Simulation summary

Si2CN4 [Aea2], Cu on Si's site, with chemical potentials relative to the elements of 0 eV for Cu and -2.98 eV for Si; r²SCAN with HSE06 band edges (remark: the host itself is unstable; the chemical potentials are unsure; not checked against measurements); formation energy with Fermi level at valence band top (charge +2) 3.03 eV; formation energy with Fermi level at valence band top (charge +1) 3.78 eV; formation energy with Fermi level at valence band top (charge 0) 4.84 eV; formation energy with Fermi level at valence band top (charge -1) 6.17 eV; formation energy with Fermi level at valence band top (charge -2) 8.81 eV; formation energy with Fermi level in mid gap 3.04 eV
rhombohedral BaTiO3 [R3m], interstitial Li, with the pure elements as reservoirs; HSE06 (remark: a lower state may be missing; not converged with the cell's size; not checked against measurements); formation energy with Fermi level at valence band top (charge 0) 1.07 eV